Calculations on YNi6P4 (No. 187) with rVV10 yield an E_f of -0.60 eV per atom.

Calculations on Hg3Zn2Al (No. 65) with SOGGA (remark: doubtful: it relaxed to a cell whose proportions differ from the given one's by over 8%) yield an E_f of 0.11 eV per atom.

With rVV10, we obtain for TaCr2S6 (No. 12) an E_f of -0.87 eV per atom.

With SOGGA, we obtain for Si5C2Ge3 (No. 8) an E_f of 0.14 eV per atom.